Calculated properties

Task: estimate the HISS result for the (110) surface of Gd-Ag-Zn compound Gd2AgZn (P4/mmm, no. 123) (10.1 Å film).
Answer: calculated band-gap energy 0.0 eV

Task: estimate the DFT-LDA result for Ga substituting for Co in CoAlSi (F-43m) (1 in 8).
Answer: DOS within ~0.4 eV of EF 0.520 states/eV per atom

Q: What does HSE06 hybrid DFT give for Bi5Sb7 (bismuth antimonide) (Cm, no. 8)?
A: The calculated energy gap between occupied and unoccupied states is 0.042 eV.

Q: What does HSE12 give for the (11-20) surface of Al1 As3 In4 Sb2 (R3m, no. 160) (4.4 Å film)?
A: The calculated band-gap energy is 2.2 eV.

Q: What does vdW-DF3-opt1 give for the (001) surface of Bi1 Cl1 F2 (Cmcm, no. 63) (3.6 Å film) (remark: doubtful: it includes the strain energy of another functional's geometry)?
A: The surface formation energy is 0.4 J m-2.

Task: estimate the optB88-vdW result for the (11-20) surface of Ba-Ir-Ni-Zn compound Ba2IrNiZn6 (R-3m, no. 166) (13.2 Å film).
Answer: work function 2.5 eV

Q: What does r2SCAN meta-GGA give for a neutral Ga-on-Sb antisite defect (site 2 of 3) in Ga3 In3 P1 Sb5 (Pmm2, no. 25) (24-atom cell, from the pure elements)?
A: The ΔEf is 1.4 eV.

Task: estimate the r²SCAN+D3(BJ) result for Br1 Nb4 Pt4 S15 (P3m1, no. 156).
Answer: DOS within ~0.4 eV of EF 0.303 states/eV per atom

Task: estimate the LDA+U result for Ce1 K1 S4 Si1 (P21/m, no. 11).
Answer: calculated energy gap between occupied and unoccupied states 2.159 eV

Task: estimate the HISS result for the (11-20) surface of ScZnIn (P63mc) (8.9 Å film).
Answer: calculated band-gap energy 0.0 eV

Q: What does r2SCAN meta-GGA give for a neutral W-site vacancy in Ta-W compound TaW4 (I4/m, no. 87) (25-atom cell)?
A: The DOS within ~0.4 eV of EF is 0.508 states/eV per atom.

Task: estimate the r2SCAN meta-GGA result for S substituting for O (site 2 of 3) in SrTa4O11 (P6322) (1 in 22).
Answer: energy of substitution 4.2 eV